Simulation summary

tetragonal lutetium orthotantalate (P-4m2, no. 115) by DFT (r2SCAN) => hole eff. mass (directional harmonic avg.) 1.497 m_0